Computed values

BiNi4P3Te4 (No. 156) by revTPSS (remark: doubtful: it includes the strain energy of another functional's geometry) -> mixing energy relative to NiPTe and NiBiTe in the P3m1 structure 10.16 meV/atom
ordered AlP0.625Sb0.375 (No. 6), on the lattice of Ga8P5Sb3 by ωB97X -> calculated band-gap energy 5.28 eV
PdCo3Ni2 (No. 187), -1.5% biaxial strain in the (11-20) plane by EAM (force field) -> strain energy 4.010 meV/atom, average in-plane normal stress (+ tensile, − compressive) -3.530 GPa
Pt5Ge (No. 12) by BEEF-vdW -> electronic density of states near the Fermi level (within about 0.2 eV) 0.957 states/eV per atom
ZrTi5Ga2N2 (Amm2) by DFT (r2SCAN) (remark: without LO-TO splitting) -> maximum zone-center phonon frequency (no LO-TO splitting) 577 1/cm
WZnSrO5 (No. 15) by DFT (PBEsol) (remark: without LO-TO splitting) -> maximum zone-center phonon frequency (no LO-TO splitting) 911 1/cm
AgAlBaGe2 (No. 119) by DFT (LDA) -> calculated band-gap energy 0.00 eV
IrPtTiMg (No. 216) by hybrid DFT (HSE06) (remark: without LO-TO splitting) -> maximum zone-center phonon frequency (no LO-TO splitting) 332 1/cm
Mg5STe4 (I-4m2) by DFT (LDA) -> harmonic mean of the directional hole effective masses 0.446 m_e
Al2In3P4Sb (No. 160), on the lattice of In3Al2As4Sb by DFT (PBEsol) -> lowest zone-center optical phonon frequency (negative if imaginary) 32.97 1/cm
La2PbSnO6 (R-3) by DFT (r2SCAN) -> V/N 16.0 Å^3/atom
CoMgB (No. 129) by DFT (PBEsol) -> electron-phonon resistivity at 300 K 12.9 μΩ-cm
AuAgTa2Zr2 (No. 99) by DFT (r2SCAN) -> calculated band-gap energy 0.00 eV
NiIr2 (P-3m1), on the lattice of RuIr2 by LDA (VWN) -> electronic density of states near the Fermi level (within about 0.2 eV) 1.480 states/eV per atom, Fermi velocity averaged over the Fermi surface 3.513 10⁵ m/s, spin polarisation near the Fermi level -12.20 %, maximum local spin moment 0.239 Bohr magnetons
MgTiRhIn (F-43m) by PET-OMat-S+D3(BJ) (machine-learned potential) -> K0 130 GPa
VPtTe3S (No. 156) by r2SCAN+D3(BJ) -> K0 47 GPa
Ba3Sc2ZrO9 (P-3m1), +3% biaxial strain in the (11-20) plane by DFT (PBEsol) -> electronic density of states near the Fermi level (within about 0.4 eV) 0.802 states/eV per atom, strain energy 18.15 meV/atom, average in-plane normal stress (+ tensile, − compressive) 6.358 GPa
Al2Ga2InAs5 (No. 160) by DFT (PBEsol) -> lowest zone-center optical phonon frequency (negative if imaginary) 37.14 1/cm, directionally averaged lattice thermal conductivity κL at 300 K 17.38 W/m-K, basal-plane (⊥ c) lattice thermal conductivity at T = 300 K 20.95 W/m-K, orientation-averaged phonon thermal conductivity at 300 K for isotopically pure material 17.49 W/m-K
IrSrNaH6 (No. 216) by HSE12 -> calculated smallest direct gap 5.188 eV
Cs2RbRhF6 (R-3), +2.25% shear strain between [11-20] and [0001] by DFT (r2SCAN) -> polarization-averaged long-wavelength refractive index 1.552
L12 Co3Nb by HSEsol -> V/N 11.2 Å^3/atom
Ca2AsPS6 (No. 146), +1% biaxial strain in the (0001) plane by rVV10 -> V/N 24.8 Å^3/atom
K3Ta2NbO9 (Cmmm) by hybrid DFT (HSE06) -> a-axis length 5.635 Å, lattice constant b 16.91 Å, c-axis lattice parameter 3.985 Å, mass per unit volume 6.266 g/cm^3, average nearest-neighbor distance 2.155 Å
V3ScB8 (No. 191) by DFT (PBEsol) -> C33 477.6 GPa, C44 250.5 GPa, VRH Poisson's ratio 0.143, vL (polycrystal) 11.21 km s⁻¹, transverse wave speed cT in a polycrystalline solid 7.232 km s⁻¹, elastic Debye temperature θD 1176 K